initially unpassivated ZrN(100) with bromine adsorbed to an areal density of 7.2 atoms/nm², 0.84 nm² surface cell / r2SCAN+rVV10 (remark: from a provisional projection) / mean ICOHP of the intact back bonds to N before the modification (surface Zr bonded to 1 Br of the added atoms): -3.68 eV / mean ICOHP of the intact back bonds to N after the modification (surface Zr bonded to 1 Br of the added atoms): -3.40 eV